Computed values

When a surface Zr atom (bonded to 6 O, and to N of the adsorbate; 1.5 Å below the adsorbate-free surface's top heavy atom; one of 2 alike) beside the adsorbed product of the step O-H* + Zr(NEtMe)4 → O-Zr(NEtMe)3* + HNEtMe on surface-hydroxylated m-ZrO2(-111) (4.5 OH_br/nm²) (surface coverage 0.75 nm⁻²) is calculated with HSE06 ΔSCF on r²SCAN+rVV10 geometries (remark: its lab check passed, but had no case like this; the product may have lower forms; less sure for a transition metal in a compound), the ΔBE(Zr 3d5/2) vs. the substrate peak is -0.01 eV.